Computed values

DFT-r2SCAN gives a Zn atom (bonded to 4 O; 3.49 Å from the defect) at an O vacancy (charge 0; the missing O was bonded to 2 In, 1 Ga and 1 Zn; nearest metals Zn at 1.8 Å, Ga at 1.9 Å, In at 2.6 Å, In at 2.6 Å and Ga at 3.3 Å) in low-density amorphous structure of InGaZnO4 at 4.75 grams per cubic centimetre (remark: not checked against measurements; a learned potential made the glass; with the core hole its sign may differ) an initial-state Zn 1s binding-energy shift (relative to its element's mean in the defect-free film) of -0.30 eV and an initial-state Zn 1s binding-energy shift (relative to the same atom without the defect) of -0.36 eV.
DFT-r2SCAN predicts that a Zn atom (neighbours O at 1.93, 1.98 and 2.00 Å; H at 1.69 Å; nearest metal Zn at 2.83 Å; 1.69 Å from the defect) at an O vacancy holding one H (charge +1; as H on metal; the missing O was bonded to 1 In and 3 Zn; nearest metals Zn at 1.9 Å, Zn at 2.0 Å, In at 2.3 Å, Zn at 2.4 Å and Zn at 3.1 Å) in amorphous indium zinc oxide with an atomic In:Zn ratio of 1:3 (remark: not checked against measurements; a learned potential made the glass; without the cell's charged background, about 0.2 eV higher per unit of positive charge; with the core hole its sign may differ) has an initial-state Zn 1s binding-energy shift (relative to its element's mean in the defect-free film) of 0.94 eV and an initial-state Zn 1s binding-energy shift (relative to the same atom without the defect) of 0.77 eV.
DFT-r2SCAN predicts that a Zn atom (bonded to 4 O; 3.93 Å from the defect) at an O vacancy (charge 0; the missing O was bonded to 1 In, 1 Ga and 2 Zn; nearest metals Ga at 1.5 Å, In at 2.0 Å, Zn at 2.1 Å, Zn at 2.8 Å and Zn at 2.9 Å) in In-Ga-Zn oxide (amorphous, 5:1:6 metal atomic ratio) (remark: not checked against measurements; a learned potential made the glass; with the core hole its sign may differ) has an initial-state Zn 1s binding-energy shift (relative to its element's mean in the defect-free film) of 0.05 eV and an initial-state Zn 1s binding-energy shift (relative to the same atom without the defect) of 0.26 eV.
DFT-r2SCAN predicts that a Zn atom (bonded to 4 O; 3.86 Å from the defect) at an O vacancy (charge 0; the missing O was bonded to 1 In and 2 Ga; nearest metals Ga at 1.5 Å, Ga at 1.6 Å, In at 2.3 Å, Zn at 3.1 Å and Ga at 3.4 Å) in In-Ga-Zn oxide (amorphous, 1:1:2 metal atomic ratio) (remark: not checked against measurements; a learned potential made the glass; with the core hole its sign may differ) has an initial-state Zn 1s binding-energy shift (relative to its element's mean in the defect-free film) of 0.04 eV and an initial-state Zn 1s binding-energy shift (relative to the same atom without the defect) of 0.01 eV.
DFT-r2SCAN predicts that a Zn atom (bonded to 4 O; 2.62 Å from the defect) at interstitial H (charge -1; as a hydroxyl; nearest metals In at 2.4 Å, In at 2.6 Å, Zn at 2.6 Å, In at 2.6 Å and In at 3.3 Å) in In-Ga-Zn oxide (amorphous, 2:1:1 metal atomic ratio) (remark: not checked against measurements; a learned potential made the glass; it may ionize in a larger cell; metals trap two of the electrons, and in HSE06 such forms are almost never as stable as charge +1; without the cell's charged background, about 0.2 eV higher per unit of positive charge; with the core hole its sign may differ) has an initial-state Zn 1s binding-energy shift (relative to its element's mean in the defect-free film) of -0.08 eV and an initial-state Zn 1s binding-energy shift (relative to the same atom without the defect) of -0.08 eV.
DFT-r2SCAN gives a Zn atom (bonded to 4 O; 2.40 Å from the defect) at an O vacancy (charge 0; the missing O was bonded to 1 In and 3 Zn; nearest metals In at 1.5 Å, Zn at 1.7 Å, Zn at 2.4 Å, Zn at 2.4 Å and In at 3.4 Å) in amorphous indium zinc oxide with an atomic In:Zn ratio of 1:1 (remark: not checked against measurements; a learned potential made the glass; with the core hole its sign may differ) an initial-state Zn 1s binding-energy shift (relative to its element's mean in the defect-free film) of 0.29 eV and an initial-state Zn 1s binding-energy shift (relative to the same atom without the defect) of 0.10 eV.
DFT-r2SCAN predicts that a Zn atom (bonded to 4 O and 1 H; to 4 O without the defect; 1.74 Å from the defect) at interstitial H (charge -1; as H on metal; nearest metals Ga at 1.7 Å, Zn at 1.7 Å, Ga at 2.5 Å, Zn at 2.7 Å and Ga at 3.0 Å) in In-Ga-Zn oxide (amorphous, 1:2:1 metal atomic ratio) (remark: not checked against measurements; a learned potential made the glass; usually not the lowest form at this charge; includes a lasting rearrangement of the glass; without the cell's charged background, about 0.2 eV higher per unit of positive charge; with the core hole its sign may differ) has an initial-state Zn 1s binding-energy shift (relative to its element's mean in the defect-free film) of 0.77 eV and an initial-state Zn 1s binding-energy shift (relative to the same atom without the defect) of 0.43 eV.
DFT-r2SCAN predicts that a Zn atom (bonded to 4 O; 3.47 Å from the defect) at an O vacancy (charge 0; the missing O was bonded to 1 In and 3 Zn; nearest metals In at 1.3 Å, Zn at 1.7 Å, Zn at 2.4 Å, Zn at 2.6 Å and Zn at 3.5 Å) in amorphous indium zinc oxide with an atomic In:Zn ratio of 1:2 (remark: not checked against measurements; a learned potential made the glass; with the core hole its sign may differ) has an initial-state Zn 1s binding-energy shift (relative to its element's mean in the defect-free film) of -0.12 eV and an initial-state Zn 1s binding-energy shift (relative to the same atom without the defect) of 0.04 eV.
DFT-r2SCAN gives a Zn atom (bonded to 4 O; 2.18 Å from the defect) at interstitial H (charge +1; as a hydroxyl; nearest metals Zn at 2.2 Å, Ga at 2.5 Å, In at 2.6 Å, In at 2.9 Å and In at 2.9 Å) in In-Ga-Zn oxide (amorphous, 3:1:2 metal atomic ratio) (remark: not checked against measurements; a learned potential made the glass; without the cell's charged background, about 0.2 eV higher per unit of positive charge; with the core hole its sign may differ) an initial-state Zn 1s binding-energy shift (relative to its element's mean in the defect-free film) of -0.10 eV and an initial-state Zn 1s binding-energy shift (relative to the same atom without the defect) of 0.27 eV.
DFT-r2SCAN predicts that a Zn atom (bonded to 5 O; to 6 O without the defect; 2.84 Å from the defect) at an O vacancy holding two H (charge +2; as one H on metal and a hydroxyl; the missing O was bonded to 2 In and 2 Zn; nearest metals In at 2.2 Å, In at 2.6 Å, Zn at 2.7 Å, Zn at 3.0 Å and In at 3.8 Å) in In-Ga-Zn oxide (amorphous, 2:1:2 metal atomic ratio) (remark: not checked against measurements; a learned potential made the glass; the structure isn't a minimum in HSE06; without the cell's charged background, about 0.2 eV higher per unit of positive charge; with the core hole its sign may differ) has an initial-state Zn 1s binding-energy shift (relative to its element's mean in the defect-free film) of -0.23 eV and an initial-state Zn 1s binding-energy shift (relative to the same atom without the defect) of 0.05 eV.
DFT-r2SCAN gives a Zn atom (bonded to 4 O; 3.31 Å from the defect) at an O vacancy holding one H (charge -1; as H on metal; the missing O was bonded to 1 Ga and 2 Zn; nearest metals Zn at 1.6 Å, Zn at 1.7 Å, Zn at 2.1 Å, Zn at 2.2 Å and Zn at 3.3 Å) in amorphous In-Ga-Zn oxide (In:Ga:Zn = 1:1:4) (remark: not checked against measurements; a learned potential made the glass; it may ionize in a larger cell; metals trap two of the electrons, and in HSE06 such forms are almost never as stable as charge +1; includes a lasting rearrangement of the glass; without the cell's charged background, about 0.2 eV higher per unit of positive charge; with the core hole its sign may differ) an initial-state Zn 1s binding-energy shift (relative to its element's mean in the defect-free film) of -0.01 eV and an initial-state Zn 1s binding-energy shift (relative to the same atom without the defect) of -0.22 eV.
DFT-r2SCAN predicts that a Zn atom (bonded to 5 O; 2.80 Å from the defect) at interstitial H (charge +1; as a hydroxyl; nearest metals In at 2.5 Å, In at 2.7 Å, Zn at 2.8 Å, In at 2.9 Å and In at 3.0 Å) in amorphous In-Ga-Zn oxide (In:Ga:Zn = 5:1:3) (remark: not checked against measurements; a learned potential made the glass; without the cell's charged background, about 0.2 eV higher per unit of positive charge; with the core hole its sign may differ) has an initial-state Zn 1s binding-energy shift (relative to its element's mean in the defect-free film) of -0.03 eV and an initial-state Zn 1s binding-energy shift (relative to the same atom without the defect) of 0.09 eV.